Calculated properties

TASK predicts that an O vacancy with added 2 H near the interface of amorphous Al2O3 on amorphous InGaZnO4 (1.2 Å into the amorphous Al2O3 from interface 1) (remark: one site in one model; shallow levels aren't counted; the passivant doesn't stay bonded at the defect; includes a wider rearrangement of the stack; its depth differs with its charge) has a stable charge with the Fermi level at the VBM of amorphous InGaZnO4 of 4 e and a stable charge with the Fermi level at the CBM of amorphous InGaZnO4 of 2 e. HISS gives C_O+F near the a-SiO2/a-InGaZnO4 interface (model 2) (2.0 Å into the a-InGaZnO4 from interface 1) (remark: one site in one model; shallow levels aren't counted; includes a wider rearrangement of the stack) a stable charge with the Fermi level at the VBM of amorphous InGaZnO4 of 3 e and a stable charge with the Fermi level at the CBM of amorphous InGaZnO4 of 1 e.